When Ca2Mg4SbBi3 [P3m1, #156] is calculated with r²SCAN, the hole mass (harmonic mean over directions) is 0.192 m_e.
We ran WC on ordered Hf0.75Zr0.25O2 [Pmm2, #25] (+1.5% biaxial strain in the (100) plane) (remark: doubtful) and found that its hole mass (harmonic mean over directions) is 1.171 m_e.
When silica [I-4m2, #119] (+1.5% biaxial strain in the (100) plane) is calculated with WC (remark: doubtful), the hole mass (harmonic mean over directions) is 2.598 m_e.
When ordered In0.5Ga0.5P [P3m1, #156] is calculated with GGA-PBE, the hole mass (harmonic mean over directions) is 0.172 m_e.
We ran DFT-LDA on Mg2SnS4 [Pnma] and found that its hole mass (harmonic mean over directions) is 0.910 m_e.
When SiGe2N4 [P21/m, #11] (+1% biaxial strain in the (010) plane) is calculated with DFT-LDA, the hole mass (harmonic mean over directions) is 1.443 m_e.
When BaSnO2 [R3m] is calculated with GGA-PBEsol, the hole mass (harmonic mean over directions) is 1.112 m_e.
When GaLuO3 [P63/mmc, #194] (on the lattice of LuAlO3) is calculated with r²SCAN, the hole mass (harmonic mean over directions) is 1.204 m_e.
We ran GGA-PBE on TiSi2O6 [C2, #5] (-1.5% biaxial strain in the (001) plane) and found that its hole mass (harmonic mean over directions) is 2.622 m_e, its energy relative to the unstrained cell is 1.812 meV/atom and its mean in-plane stress, positive in tension is -0.948 GPa.
When HfSiC2 [Cm] (+1.2% shear strain between [001] and [010]) is calculated with GGA-PBEsol, the hole mass (harmonic mean over directions) is 1.128 m_e, the energy relative to the unstrained cell is -0.014 meV/atom and the shear stress is 0.004 GPa.
We ran r²SCAN on ZnCd5SSe5 [Cm, #8] and found that its hole mass (harmonic mean over directions) is 0.277 m_e.
When ordered MoS1.5Se0.5 [P-3m1, #164] is calculated with PBE+D3(BJ), the hole mass (harmonic mean over directions) is 0.848 m_e.
When AlGa6N7 [C2/m, #12] (+1% biaxial strain in the (100) plane) is calculated with GGA-PBE (remark: doubtful), the hole mass (harmonic mean over directions) is 0.791 m_e.
We ran GGA-PBEsol on a two-dimensional (2D) nanosheet of molybdenum ditelluride and found that its hole mass (harmonic mean over directions) is 0.693 m_e.
We ran AM05 on tetragonal lead titanate [P4mm, #99] and found that its hole mass (harmonic mean over directions) is 0.457 m_e.
We ran DFT-LDA on SnF2Br2 [Cmmm, #65] (+2.4% biaxial strain in the (010) plane, other dimensions held) (remark: doubtful) and found that its hole mass (harmonic mean over directions) is 1.820 m_e.
We ran LAK on Pb6SSe3Te2 [Pm] (+3% uniaxial strain along [001]) and found that its hole mass (harmonic mean over directions) is 0.142 m_e.
When BaHgF4 [R-3m] is calculated with DFT-LDA (remark: doubtful), the hole mass (harmonic mean over directions) is 2.434 m_e.
We ran PW91 on ordered Ba0.5Sr0.5F2 [R-3m, #166] (remark: doubtful) and found that its hole mass (harmonic mean over directions) is 4.095 m_e.
We ran LDA+U on a two-dimensional (2D) nanosheet of ordered Cd0.5Zn0.5Cl2 (remark: doubtful) and found that its hole mass (harmonic mean over directions) is 0.936 m_e.
We ran GGA-PBEsol on lithium bismuthate [R-3, #148] and found that its hole mass (harmonic mean over directions) is 3.237 m_e, its shear modulus (Hill average) is 20.02 GPa, its Young's modulus (Hill average) is 54.51 GPa, its elastic constant C11 is 165.7 GPa and its elastic constant C12 is 79.24 GPa.
We ran GGA-PBEsol on Pb3Sn9O16 [C222, #21] (remark: doubtful: the gap is so narrow that the bands may be inverted) and found that its hole mass (harmonic mean over directions) is 0.860 m_e.
When ordered Cd0.2Zn0.8O [R3m, #160] is calculated with GGA-PBE (remark: doubtful: the gap is so narrow that the bands may be inverted), the hole mass (harmonic mean over directions) is 0.310 m_e.
We ran PBE+D3 on SnZnO2 [P4mm, #99] (remark: doubtful) and found that its hole mass (harmonic mean over directions) is 1.086 m_e.
When Mg2Ge2N3Cl3 [R3, #146] (+3.6% biaxial strain in the (10-10) plane, other dimensions held) is calculated with GGA-PBEsol (remark: doubtful), the hole mass (harmonic mean over directions) is 0.948 m_e and the energy relative to the unstrained cell is 19.86 meV/atom.
When rock-salt strontium telluride (+0.8% biaxial strain in the (001) plane) is calculated with GGA-PBEsol, the hole mass (harmonic mean over directions) is 0.332 m_e, the energy relative to the unstrained cell is 1.341 meV/atom and the mean in-plane stress, positive in tension is 0.720 GPa.
We ran GGA-PBE on thortveitite-type indium disilicate (-1% biaxial strain in the (001) plane) (remark: doubtful) and found that its hole mass (harmonic mean over directions) is 2.073 m_e.
We ran PBE+D3 on Cd3Bi2S2Cl8 [C2/m] and found that its hole mass (harmonic mean over directions) is 1.809 m_e, its shear modulus (Hill average) is 11.19 GPa, its Young's modulus (Hill average) is 29.72 GPa, its Poisson's ratio (Hill average) is 0.328 and its longitudinal speed of sound in a polycrystal is 3.099 km/s.
When MoWSe2Te2 [P-6m2, #187] is calculated with GGA-PBE, the hole mass (harmonic mean over directions) is 0.585 m_e.
When Zn2CdMg3Se6 [P3m1, #156] is calculated with r²SCAN+D4, the hole mass (harmonic mean over directions) is 0.516 m_e.
When WMoSe4 [P-6m2] is calculated with PBE+D3(BJ), the hole mass (harmonic mean over directions) is 0.887 m_e.
When ordered Sn0.25Si0.75S2 [C2, #5] (+3.6% shear strain between [010] and [001]) is calculated with PW91 (remark: doubtful), the hole mass (harmonic mean over directions) is 1.528 m_e.